Computed values

According to GGA-PBEsol, tungsten molybdenum oxide (WMoO6) [No. 4] (-3% biaxial strain in the (001) plane) has an E_strain of 8.235 meV atom⁻¹ and an average in-plane normal stress (+ tensile, − compressive) of -3.739 GPa.
At the GGA-PBEsol level, hafnium zirconium oxide (HfZr3O8) [No. 115] (-2.4% uniaxial strain along [001], other dimensions held) shows an E_strain of 7.331 meV atom⁻¹ and a uniaxial stress (+ tensile, − compressive) of -8.807 GPa.